PBEsol predicts that the band of the torsion of OH bonded to Si (mixed with the bend of OH bonded to Hf; the lower in wavenumber of 2 such; one mode per cell) at the reacting site after the step Hf-O-H* + GaMe3 → Hf-O-GaMe2* + CH4 (earlier: HfCl4 binds at O-H and loses Cl as HCl, then H2O replaces the grafted group's Cl with OH, releasing HCl (three times)) on α-cristobalite SiO2(101) with 4.9 single silanols per nm² (1.6 nm² cell) (remark: not checked against measurements; the product may have lower forms) has an out-of-plane IR intensity per cell of 11 km/mol.
r2SCAN+rVV10 predicts that the band of the twist of SiH2 bonded to Cl and Ge (one mode per cell) at the reacting site after the step SiH2Cl2(g) → SiH2Cl* + Cl* (at neighbouring atoms of two dimers in one row (bare Ge and bare Ge)) on otherwise H-terminated Si(001)-2×1 (2.4 nm² per periodic cell) (remark: not checked against measurements; the product may have lower forms) has an out-of-plane IR intensity per cell of 4.9 km/mol.